Calculated properties

According to an independent-particle absorption spectrum (r²SCAN, shifted to HSE06's gap), KNbO2 (P-6m2) (remark: by direct transitions alone, 0.51 eV above the indirect gap) has an E(α = 1 μm⁻¹) of 2.30 eV.
According to r²SCAN+rVV10, Ra₂SrBr₆ (I4/mmm, #139) has a formation energy of -2.4 eV per atom.